## Sr3Ni4Zn4 (I-43m)
linear response in LDA results
highest Stoner factor: 0.57